Computed values

formula  symmetry  case  functional  volume per atom [Å3/atom]
IrO₃F  P1̄  -  r2SCAN+rVV10  12.5
Bi₂Cu₂O₅  Pbcn  -  r2SCAN+rVV10  13.2
AlMo₄N₈  P1̄  NSP calculation  r²SCAN  12.8
K₂BaTiS₅  P2₁  -  rev-vdW-DF2  24.8
Mn₄SiO₁₀  P4₂/m  -  r2SCAN+U  8.9
ZnSc₂TeO₆  Pnma  NSP calculation  r2SCAN+rVV10  12.8
MgPdCu  P3m1  -  r²SCAN  14.4
Mg₂Fe₂Se₅  P2/c  -  r2SCAN+rVV10  22.4
BaSr5As3  P-1  -  r²SCAN  36.0
Mg₂(CH₂O₂N)(BO₃)  Ama2  -  r2SCAN+rVV10  13.1
SrCaSc2O5  P21/m  no spin  r²SCAN  13.0
WNi₃P₄  P6̄m2  -  r2SCAN+rVV10  12.8
Cu2Mg3O5  C2  -  r2SCAN+U  9.5
CuScO  R3  -  r²SCAN  13.1
CaZn₂CoTe₄  P3m1  -  r²SCAN  27.2
Ag₂GeO₃  Pnma  NSP calculation  r2SCAN+rVV10  14.0
CsFeO₂  Ima2  -  r2SCAN+U  18.6
NiCoScF₇  C2/m  -  r2SCAN+U  13.2
LiMn2Co2Sb2  P-4m2  -  r²SCAN  15.0
FeSi₃P₅  P1  -  r2SCAN+rVV10  15.8
CuInO(AsO₄)  P1̄  -  r2SCAN+rVV10  12.3
Cu₂Hg₂SnSe₅  C2  -  r2SCAN+rVV10  25.2
Cr₆Ru  P2₁/m  -  r²SCAN  13.2
NdPd₃H₄  C2  -  r2SCAN+rVV10  10.8
TaGe₉  P2₁/c  -  r²SCAN  21.4
AuSbO  P1̄  -  r2SCAN+rVV10  18.7
YRhGaSb₃  P4/nmm  -  r2SCAN+rVV10  23.8
LaGaWO6  P2/c  -  r²SCAN  13.7
CoTa₂S₆  Pm  -  r2SCAN+rVV10  18.8
TaFeAl₂  C2/m  -  r²SCAN  14.4
Rb₂CuPd₂S₄  Fmmm  -  r2SCAN+rVV10  23.8
TiW₂O₆  P4₂/mnm  -  r2SCAN+U+rVV10  11.2